{"compound": "InGaZnO₄ in a low-density amorphous state at 4.75 g/cm³", "system": "O atom (bonded to 1 In, 1 Ga and 2 Zn; 2.70 Å from the defect) at an O vacancy (charge 0; the missing O was bonded to 1 In, 1 Ga and 2 Zn; nearest metals Zn at 2.1 Å, Ga at 2.2 Å, In at 2.3 Å, Zn at 2.4 Å and Zn at 3.0 Å)", "method": "HSE06 on r2SCAN geometries", "remark": "such values missed their lab check; a learned potential made the glass", "nuclear quadrupole coupling constant C_Q of ¹⁷O [MHz]": 2.20}